First-principles data

## Ba2PdAg3Ga4 [P-4m2]
HSE12s results
density of states within about 0.2 eV of the Fermi level: 0.503 states/eV per atom

## tetragonal Pt₃LaB [P4mm]
TM results
density of states within about 0.2 eV of the Fermi level: 0.133 states/eV per atom